{"formula": "Mn2Co2N", "sg": "Cmmm", "xc": "DFT-PBEsol", "length of lattice vector a [Å]": 5.639, "b [Å]": 6.385, "c [Å]": 2.752}
{"formula": "Sr2ZrTiO6", "sg": "I4/m", "case": "O-site N (NO) (4-fold site), 16.7% N", "xc": "DFT-PBEsol", "length of lattice vector a [Å]": 5.684, "c [Å]": 8.088, "average distance from the dopant site to its 2 nearest neighbors [Å]": 2.069, "per-atom volume change ΔV/V0 [%]": 2.356}
{"formula": "α-quartz SiO2", "sg": "P3_121", "xc": "DFT-PBE", "length of lattice vector a [Å]": 5.018, "c [Å]": 5.507, "calculated density [g cm⁻³]": 2.492, "average distance from each atom to its closest neighbor [Å]": 1.624, "minimum distance between any two atoms [Å]": 1.624, "measured": "a = 4.913 Å (low quartz (α-quartz)), density 2.65 g/cm³ (β-quartz (low-temperature, trigonal), 298 K)"}
{"formula": "SnC", "sg": "P63mc", "case": "B substituting for C (site 2 of 2), 25% B", "xc": "DFT-PBEsol", "length of lattice vector a [Å]": 3.568, "c [Å]": 11.92, "average distance from the dopant site to its 4 nearest neighbors [Å]": 2.253, "per-atom volume change ΔV/V0 [%]": 3.190}
{"formula": "Hf2ZrTiN4", "sg": "P-1", "xc": "DFT (r2SCAN)", "length of lattice vector a [Å]": 3.172, "b [Å]": 5.482, "c [Å]": 5.502}
{"formula": "TaV2W3", "sg": "Cmmm", "xc": "DFT (LDA)", "length of lattice vector a [Å]": 3.101, "b [Å]": 4.449, "c [Å]": 12.88, "calculated density [g cm⁻³]": 15.59, "average distance from each atom to its closest neighbor [Å]": 2.606, "minimum distance between any two atoms [Å]": 2.585}
{"formula": "Cd3Zn2Te5", "sg": "Imm2", "xc": "DFT (r2SCAN)", "length of lattice vector a [Å]": 4.496, "b [Å]": 22.66, "c [Å]": 6.363}
{"formula": "PtSeTe", "sg": "P3m1", "xc": "DFT-PBE", "length of lattice vector a [Å]": 3.950, "c [Å]": 5.233}